DFT results

Q: What does PBEsol+DMFT at 600 K with a fixed double counting give for In1 Nb1 S2 in P-6m2?
A: The magnetic-ion PDOS normalized to the total DOS at the poorer DMFT gap edge (0 when the gap is absent or determined by a wide band) is 0.00 %.

Task: estimate the r²SCAN result for Ga1 Sc1 Zn2 in P4/mmm.
Answer: formation energy -0.40 eV atom⁻¹

Q: What does HSE give for C3 Ca2 O1 Sr1 in Pnma?
A: The calculated electronic band gap is 1.61 eV.

Task: estimate the r2SCAN+rVV10 result for ordered AlSb0.5As0.5 in R3m.
Answer: mean atomic volume 25.9 Å3/atom

Task: estimate the r²SCAN result for Ga1 Li2 Mn2 Te5(20-1) in P21.
Answer: E_vac − EF 5.39 eV

Q: What does r²SCAN give for B3 Mn5 in I4/mcm?
A: The G-modulus is 168 GPa and the Young modulus is 389 GPa.

Task: estimate the r²SCAN result for the (001) surface of Sn3Ge in Pmma.
Answer: E_surf 0.70 J/m2

Task: estimate the r²SCAN result for Ba2 Co1 Cu1 N2 in Pbcm.
Answer: mean atomic volume 20.1 Å3/atom